WSe6AtCl6 (P-1) by r2SCAN+rVV10 => electron occupation of the 5d subshell per tungsten atom 4.2, electron occupation of the 4p subshell per selenium atom 4.0, DOS-weighted average of E − E_VBM over occupied Se 4p states -3.62 eV, electron occupation of the 6p subshell per astatine atom 4.8, DOS-weighted average of E − E_VBM over occupied At 6p states -2.20 eV, electron occupation of the 3p subshell per chlorine atom 5.3
Ca2IrCuGa (Imm2) by r2SCAN => electron occupation of the 4p subshell per gallium atom 2.8, normalized first moment of the occupied Ga 4p projected density of states about EF -2.82 eV
CaRuVO6 (P-31c) by r2SCAN => electron occupation of the 4d subshell per ruthenium atom 5.5, DOS-weighted average of E − E_VBM over occupied Ru 4d states -4.24 eV, electron occupation of the 3d subshell per vanadium atom 2.8, DOS-weighted average of E − E_VBM over occupied V 3d states -4.15 eV, electron occupation of the 2p subshell per oxygen atom 4.9, DOS-weighted average of E − E_VBM over occupied O 2p states -3.04 eV
Yb3Ir3Ga8 (Immm) by r2SCAN => electron occupation of the 5d subshell per ytterbium atom 2.0, normalized first moment of the occupied Yb 5d projected density of states about EF -3.73 eV, electron occupation of the 4f subshell per ytterbium atom 13.6, normalized first moment of the occupied Yb 4f projected density of states about EF -0.60 eV, electron occupation of the 5d subshell per iridium atom 8.0, normalized first moment of the occupied Ir 5d projected density of states about EF -2.82 eV
Ba2RuIrGe2 (P-4m2) by r2SCAN+rVV10 => electron occupation of the 5p subshell per barium atom 5.9, normalized first moment of the occupied Ba 5p projected density of states about EF -14.03 eV, electron occupation of the 4d subshell per ruthenium atom 7.6, normalized first moment of the occupied Ru 4d projected density of states about EF -2.19 eV, electron occupation of the 5d subshell per iridium atom 8.2, normalized first moment of the occupied Ir 5d projected density of states about EF -2.97 eV
rhombohedral Tl3U3NpS8 (R-3m) by r2SCAN+rVV10 => electron occupation of the 6s subshell per thallium atom 1.9, normalized first moment of the occupied Tl 6s projected density of states about EF -5.68 eV, electron occupation of the 6p subshell per thallium atom 0.9, electron occupation of the 6d subshell per uranium atom 2.2, electron occupation of the 5f subshell per uranium atom 3.0, normalized first moment of the occupied U 5f projected density of states about EF -0.89 eV
rhombohedral Sc4CoCu2Al (R-3m) by r2SCAN => electron occupation of the 3d subshell per scandium atom 1.9, normalized first moment of the occupied Sc 3d projected density of states about EF -1.80 eV, electron occupation of the 3d subshell per cobalt atom 7.9, normalized first moment of the occupied Co 3d projected density of states about EF -1.86 eV, electron occupation of the 3d subshell per copper atom 9.7, normalized first moment of the occupied Cu 3d projected density of states about EF -3.27 eV
ZrCoNiAl (F-43m) by r2SCAN => electron occupation of the 4d subshell per zirconium atom 3.3, normalized first moment of the occupied Zr 4d projected density of states about EF -2.75 eV, electron occupation of the 3d subshell per cobalt atom 7.8, normalized first moment of the occupied Co 3d projected density of states about EF -2.29 eV, electron occupation of the 3d subshell per nickel atom 8.8, normalized first moment of the occupied Ni 3d projected density of states about EF -2.59 eV
C9H12ClN (P-1) by r2SCAN+rVV10 => electron occupation of the 2p subshell per carbon atom 2.9, DOS-weighted average of E − E_VBM over occupied C 2p states -4.83 eV, electron occupation of the 1s subshell per hydrogen atom 0.7, DOS-weighted average of E − E_VBM over occupied H 1s states -5.39 eV, electron occupation of the 2p subshell per nitrogen atom 3.0, DOS-weighted average of E − E_VBM over occupied N 2p states -6.39 eV
monoclinic Rb3TlO3 (P2_1/c) by r2SCAN => electron occupation of the 4p subshell per rubidium atom 5.9, DOS-weighted average of E − E_VBM over occupied Rb 4p states -9.99 eV, electron occupation of the 6s subshell per thallium atom 1.0, DOS-weighted average of E − E_VBM over occupied Tl 6s states -4.48 eV, electron occupation of the 6p subshell per thallium atom 0.9, DOS-weighted average of E − E_VBM over occupied Tl 6p states -1.85 eV
monoclinic ScTa3Mn8 (Cm) by r2SCAN => electron occupation of the 3d subshell per scandium atom 2.0, normalized first moment of the occupied Sc 3d projected density of states about EF -1.85 eV, electron occupation of the 5d subshell per tantalum atom 4.2, normalized first moment of the occupied Ta 5d projected density of states about EF -2.07 eV, electron occupation of the 3d subshell per manganese atom 5.7, normalized first moment of the occupied Mn 3d projected density of states about EF -2.75 eV
tetragonal YCoNiGe2 (I-4m2) by r2SCAN => electron occupation of the 4d subshell per yttrium atom 2.2, normalized first moment of the occupied Y 4d projected density of states about EF -2.74 eV, electron occupation of the 3d subshell per cobalt atom 7.9, normalized first moment of the occupied Co 3d projected density of states about EF -2.10 eV, electron occupation of the 3d subshell per nickel atom 8.9, normalized first moment of the occupied Ni 3d projected density of states about EF -2.21 eV
monoclinic BaSrTaN3 (C2/c) by r2SCAN => electron occupation of the 5p subshell per barium atom 5.9, DOS-weighted average of E − E_VBM over occupied Ba 5p states -13.12 eV, electron occupation of the 5d subshell per tantalum atom 2.8, DOS-weighted average of E − E_VBM over occupied Ta 5d states -3.26 eV, electron occupation of the 2p subshell per nitrogen atom 4.4, DOS-weighted average of E − E_VBM over occupied N 2p states -2.22 eV
triclinic Mg2MnAsO6 (P1) by r2SCAN+U => electron occupation of the 3d subshell per manganese atom 4.9, DOS-weighted average of E − E_VBM over occupied Mn 3d states -3.51 eV, electron occupation of the 4s subshell per arsenic atom 0.6, DOS-weighted average of E − E_VBM over occupied As 4s states -9.91 eV, electron occupation of the 4p subshell per arsenic atom 1.1, DOS-weighted average of E − E_VBM over occupied As 4p states -6.11 eV
tetragonal YFeRuP2 (I-4m2) by r2SCAN => electron occupation of the 3p subshell per phosphorus atom 3.5, normalized first moment of the occupied P 3p projected density of states about EF -5.38 eV
tetragonal Ag2ZnSbS4 (I-4) by r2SCAN => electron occupation of the 5p subshell per antimony atom 2.3, electron occupation of the 3p subshell per sulfur atom 4.9, normalized first moment of the occupied S 3p projected density of states about EF -3.68 eV